Computed values

a free-standing (101) film of 8 cation layers cut from polar orthorhombic (Pca21) Hf0.5Zr0.5O2, polar axis c, Hf and Zr in alternate planes, 1×2 cell, with 1 × (O²⁻ added on the positive face and O²⁻ taken off on the negative face) per 74 Å² cell / r2SCAN+rVV10 (remark: not checked against measurements) / mid-film polar off-centering as a proportion of bulk, measured along the bulk off-centering direction 112 % / mid-film cation–anion polar displacement (in-plane magnitude) 0.231 angstrom / cation off-centering with respect to the anion sublattice in the middle of the film, toward the positive face 0.227 angstrom